Crystal, Space group, System, Theory, Remark, Substitution energy [eV]
GaRhRuTa, #119, "Ge_Ga, 1 in 8", optB88-vdW, doubtful: it includes the strain energy of another functional's geometry, 0.77
MgCd2Zn3Te6, Pm, "Hg substituting for Zn (site 3 of 3), 1 in 12", r2SCAN meta-GGA, -, 0.64
corundum-type V2O3, R-3c, "Fe substituting for V, 1 in 16", r2SCAN+rVV10, doubtful: it includes the strain energy of another functional's geometry, 2.65
InAg2Sr5, #69, "Na_Sr (9-fold site), 1 in 20", r2SCAN meta-GGA, -, 0.47
GaPt4Ca2Si3, #21, "As_Si (5-fold site), 1 in 9", HSE06 hybrid DFT, doubtful: it includes the strain energy of another functional's geometry, 0.14
Pt2Sn3S10, #12, "Cl_S (site 1 of 5), 1 in 30", DFT-LDA, doubtful: it includes the strain energy of another functional's geometry, -0.14
PtRh2, #164, "Ag_Pt, 1 in 9", HSE06 hybrid DFT, -, 0.90
Ba3Hg10In, C2/m, "Au substituting for Hg (10-fold site), 1 in 20", r2SCAN meta-GGA, -, -0.17
SnCdCu2S2Se2, #5, "Ga_Sn, 1 in 4", r2SCAN meta-GGA, -, -0.68
Sn3Ge3Si, #8, "In_Sn (site 5 of 6), 1 in 18", PBEsol+D3(BJ), doubtful: it includes the strain energy of another functional's geometry, 0.23
Cu4Ba2GeSb3, #21, "Pb_Sb (4-fold site), 1 in 9", r2SCAN meta-GGA, -, 0.68
ZnNiPd2Sc4, #166, "Cd_Zn, 1 in 4", MACE-MPA-0 (machine-learned potential), -, 0.34
Au4Ti, #12, "Pd_Ti, 1 in 6", r2SCAN meta-GGA, -, 1.17
Ga7N2P2As3, P1, "S substituting for N (site 2 of 2), 1 in 4", HSE06 hybrid DFT, doubtful: it includes the strain energy of another functional's geometry, -0.90
Zr5CSb3, P63/mcm, "Ti substituting for Zr (17-fold site), 1 in 20", mBEEF, doubtful: it includes the strain energy of another functional's geometry, 0.78
NiBaO2, #63, "Au_Ni, 1 in 8", HSE06 hybrid DFT, doubtful: it includes the strain energy of another functional's geometry, 4.01